Simulation summary

crystal	symmetry	method	calculated band gap [eV]
Ni8Pt6Zn	P-1	r2SCAN meta-GGA	0.00